{"formula": "XA-type CoFe2Si", "xc": "HSE", "calculated E_gap [eV]": 0.00}
{"formula": "MgCd2ZnO4", "sg": "P3m1", "case": "neutral Cd vacancy (site 2 of 4), 48-atom cell", "xc": "LDA", "remark": "doubtful: the moment doesn't fit the electron count, so bands are partly filled on this k-mesh", "net spin magnetization integrated over the cell [μ_B]": 1.396, "maximum atom-resolved spin moment [μ_B]": 0.325}
{"formula": "hafnium titanium antimonide (HfTi2Sb)", "sg": "Cmcm", "case": "(110)-oriented surface, d_slab = 7.6 Å", "xc": "r²SCAN", "work function Φ [eV]": 3.63}
{"formula": "intermetallic V10Co", "sg": "C2/m", "xc": "GGA-PBEsol", "density of states within about 0.4 eV of the Fermi energy [states/eV per atom]": 1.255, "Hill-averaged shear modulus GH [GPa]": 48.44, "modulus of elasticity (Hill average) [GPa]": 134.8, "νH": 0.391, "speed of sound (longitudinal, polycrystalline) [km s⁻¹]": 6.296, "S-wave velocity of the polycrystalline material [km s⁻¹]": 2.664}
{"formula": "Cu3SSe3Ta", "sg": "R3m", "xc": "r²SCAN", "bulk modulus [GPa]": 39}
{"formula": "AuHS", "sg": "Aem2", "case": "neutral S-on-Au antisite, 48-atom cell", "xc": "HSE06+D3(BJ)", "remark": "doubtful: the run may have ended in a false, metastable or unconverged electronic or spin state", "calculated maximum bandgap in the neighbourhood of the Fermi energy [eV]": 2.658, "calculated E_LUMO − E_HOMO [eV]": 0.000, "net spin magnetization integrated over the cell [μ_B]": 0.004, "maximum atom-resolved spin moment [μ_B]": 0.001}
{"formula": "intermetallic MnFe5CoNi", "sg": "Immm", "case": "neutral Ni-site vacancy, simulation box of 32 atoms", "xc": "r²SCAN", "density of states within about 0.4 eV of the Fermi energy [states/eV per atom]": 0.661, "DOS spin polarization near EF [%]": -49.78, "net spin magnetization integrated over the cell [μ_B]": 77.57, "maximum atom-resolved spin moment [μ_B]": 3.193}
{"formula": "Pt4Cu3", "sg": "I4/mmm", "xc": "r²SCAN", "unit-cell parameter a [angstrom]": 2.746, "unit-cell edge length c [angstrom]": 25.42, "mass density [g cm⁻³]": 16.82, "avg. NN distance rNN [angstrom]": 2.589, "smallest interatomic separation [angstrom]": 2.480}
{"formula": "Cd4HgS3Te2", "sg": "Cm", "xc": "Stillinger-Weber (force field)", "V/N [Å³/atom]": 28.1}
{"formula": "titanium chloride (TiCl2)", "sg": "R3m", "case": "ultrathin sheet, 4 monolayers", "xc": "PET-MAD-S 1.6+D3(BJ) (machine-learned potential)", "cleaving energy [J/m²]": 0.34}
{"formula": "SbSc5Te5", "sg": "P-1", "case": "neutral Te-site vacancy (site 3 of 3), 33-atom simulation cell, with respect to the elemental phases", "xc": "MACE-MPA-0 (machine-learned potential)", "energy of formation [eV]": 3.43}
{"formula": "L12 Co3V", "case": "substitutional W impurity at the Co site, 1/24 substitution", "xc": "HSE", "density of states within about 0.4 eV of the Fermi energy [states/eV per atom]": 0.390}